Calculated properties

Calculations on CrB-type YGe (space group Cmcm) with GGA-PBEsol yield a K0 of 87 GPa.
With MACE-MPA-0 (machine-learned potential), we obtain for Zr2Nb3CrN6 (space group P3m1) a K0 of 275 GPa.
Calculations on Zr2TaMn3 (space group P4/mmm) with MACE-MPA-0 (machine-learned potential) yield a K0 of 156 GPa.
Calculations on Ti2Co3Ni2Al3 (space group P4mm) (+4.5% strain along the [100] axis, no transverse cell relaxation) with GGA-PBEsol yield a DOS within ~0.2 eV of EF of 0.753 states/eV per atom, a largest single-site spin moment (m_max) of 0.565 μB, a strain energy Es of 14.22 meV atom⁻¹ and a uniaxial stress (tension positive) of 8.760 GPa.